DFT results

* Ni(CO)(N₂) → Ni(N₂) + CO (gas phase): PBE0-D3(BJ)//ωB97X-D3(BJ) (remark: not checked against measurements) D_0 2.32 eV
* InGaZnO₄ quenched into the amorphous state at 270 K ps⁻¹, no defects, quench #3: LAK ΔSCF on r2SCAN geometries (remark: such values missed their lab check; a learned potential made the glass) shift of the mean ΔBE (O 1s − In 3d) from its value in crystalline In₂O₃ 0.08 eV, avg. O 1s − Ga 2p BE separation shift (sample minus β-Ga₂O₃ crystal) -0.29 eV, shift of the mean ΔBE (O 1s − Zn 2p) from its value in crystalline ZnO -0.29 eV
* Ge–Cs pair (neutral atoms, isolated), lowest-energy electronic solution found, vs. two non-interacting atoms: scalar-relativistic PBE0 (remark: not checked against measurements) V(r = 0.7 Å) 843.8 eV, V(r = 0.8 Å) 512.8 eV, V(r = 0.9 Å) 317.4 eV, V(r = 1 Å) 204.1 eV, V(r = 1.1 Å) 136.1 eV, V(r = 1.2 Å) 92.98 eV
* paired Sc_Al and O_N substituents at the 180° DW on (101̄0) in wz-AlN, IDB*, zigzag orientation, q = +1, defect components at r1 = (0.333, 0.667, 0) and r2 = (0.667, 0.333, 0) (non-polar parent cell), wall cross-section 93 Å² per defect: r2SCAN on r2SCAN+rVV10 geometries (remark: not checked against measurements; uncorrected for its images' field, which can attract the wall) defect binding energy at the domain wall, where positive values favour binding 0.090 eV, absolute energy difference between the two domains 0.000 eV
* Hf-doped β-Ga₂O₃ (C2/m, 8.33% of Ga sites substituted, 3.2×10²¹ cm⁻³), ordered neutral dopants, site CN = 6 (O neighbors), undoped-host lattice (r2SCAN), w/o SOC: TASK on r2SCAN geometries (remark: the same calculation in HSE06 missed its lab check) rigid-band blue shift of the absorption edge of the undoped host at the same electron density 1.821 eV, m*e,opt of the undoped host in the RBA at matched carrier density 0.597 m₀, unscreened plasmon energy of the undoped host at matched electron density in the rigid-band approximation (RBA) 2.71 eV
* monoclinic hafnium oxide (P2₁/c, no. 14), Ni incorporated on the Hf sublattice, charge +1, spin 1/2, about C1 symmetry, nucleus: Hf with 7 O at 2.03 to 2.40 Å, 2.4 Å from the atom with the most spin: r2SCAN on HSE06 geometries (remark: a lower, rearranged state exists; the ground state is unsure) ∫(ρ↑ − ρ↓) dV over the atom's Voronoi cell -0.009 electrons
* wurtzite gallium nitride, complex of Sc incorporated on the Ga sublattice and Mg incorporated on the Ga sublattice, charge -1, Cs symmetry, local vibrational mode: the 3rd highest of 3, in a phonon gap: RPBE at r2SCAN's lattice (remark: its lab check passed, but had no case like this) harmonic frequency 361 cm^-1
* Ca and V co-doped wurtzite AlN (4.17% and 2.08% of cation sites, respectively), zero pressure, one Al₄₅Ca₂VN₄₈ SQS: r²SCAN (remark: the same calculation in r2SCAN+rVV10 missed its lab check) ordinary component of the high-frequency dielectric tensor, E ⊥ c 4.43, high-frequency dielectric constant parallel to the c axis 4.66
* Mn–Br pair (neutral atoms, isolated), minimum-energy electronic state among those found: scalar-relativistic r2SCAN HOMO level at 0.25 Å separation -4.09 eV, HOMO level at 0.3 Å separation -4.60 eV, HOMO level at 0.35 Å separation -2.60 eV, HOMO level at 0.4 Å separation -2.84 eV, HOMO level at 0.45 Å separation -3.04 eV, HOMO level at 0.5 Å separation -3.03 eV
* surface reaction CH₃NCH_ads → CH₃N_ads + CH_ads at the Al-terminated (001) surface of θ-CuAl₂: harmonic transition-state theory on rev-vdW-DF2 (remark: this method missed its lab check on barriers) log₁₀ of the forward rate constant kf (s⁻¹) at 200 °C 2.0, log₁₀ of the forward rate constant kf (s⁻¹) at 300 °C 3.9, log₁₀ of the forward rate constant kf (s⁻¹) at 400 °C 5.3, log10 of the site-normalized backward rate constant in s⁻¹ at unit coverages, 300 °C -6.5
* the gas-phase reaction Al(EtCp)Cl2 → AlCl2 + EtCp: a collision-limit estimate on r2SCAN-D4//PBE0-D3(BJ) with Lindemann falloff (remark: not checked against measurements) log10 of the upper limit to the rate constant in s⁻¹ at 300 °C in 100 Pa of N₂ -8.7
* Mo–Pb pair (neutral atoms, isolated), CM-frame energies, classical scattering off the repulsive wall of the lowest electronic state found: scalar-relativistic ωB97M-V (remark: not checked against measurements) momentum transfer cross-section σmt at a collision energy of 100 eV 5.76 Å², momentum transfer cross-section σmt at a collision energy of 300 eV 3.66 Å², momentum transfer cross-section σmt at a collision energy of 1000 eV 2.09 Å², momentum transfer cross-section σmt at a collision energy of 3000 eV 1.17 Å²
* CCHCHCHCCCH₂CO* dissociation into CH₂CCCHCHCHC* and CO* on Rh(211): RPBE//rev-vdW-DF2 reaction barrier measured from the adsorbed reactant 0.12 eV
* α-cristobalite SiO2(101) with 2.4 OSiMe3 and 2.4 OH per nm², etch step (*O)Si(CH3)3 + HF(g) + NH3(g) → (*O)SiF(CH3)2 + CH4(g) + NH3(g) (HF replacing CH3, with NH3 as the proton's relay), 1.63 nm² cell: transition-state theory on ωB97M-V//r2SCAN+rVV10 with a CCSD(T) cluster correction (remark: r2SCAN+rVV10 missed its lab check on barriers; a higher saddle may lie on the way) log10(k/s⁻¹) from the adsorbed state at 25 °C -24.6, log10(k/s⁻¹) from the adsorbed state at 250 °C -8.6, log10(k/s⁻¹) from the adsorbed state at 600 °C -0.1
* Ti-substituted Al₀.₇₅Sc₀.₂₅N in the rocksalt structure (cation-site occupancy: 12.5% Ti, 4.17% compensating vacancies), zero pressure, one Al₂₈Sc₁₂Ti₆N₄₈ SQS: HSE06 on r2SCAN+rVV10 geometries (remark: the same calculation in r2SCAN+rVV10 missed its lab check) relative energy with respect to the wurtzite phase 47.1 meV per formula unit
* amorphous oxide with a metal composition of In:Ga:Zn = 2:2:1, O atom (bonded to 3 In and 1 Ga at 2.09 to 2.29 Å), no defects, quench #5: LAK on r2SCAN geometries (remark: such values missed their lab check; a learned potential made the glass) ¹⁷O quadrupole coupling constant (C_Q) -1.99 MHz